Computed values

CoVZr (Imma) | MACE-MPA-0 (machine-learned potential) (remark: doubtful: the cell and its end members may not have kept one structure) | excess enthalpy over a mechanical mixture of I4/mcm V$_2$Co and I4/mcm Zr$_2$Co -67.35 meV/atom
ZrV3Co2 (Fmm2) | HSE06 (remark: doubtful: the cell and its end members may not have kept one structure) | excess enthalpy over a mechanical mixture of I4/mcm V$_2$Co and I4/mcm Zr$_2$Co 45.80 meV/atom
Co$_2$VZr$_3$ (Fmm2) | TPSS (remark: doubtful: it includes the strain energy of another functional's geometry) | excess enthalpy over a mechanical mixture of I4/mcm V$_2$Co and I4/mcm Zr$_2$Co 87.73 meV/atom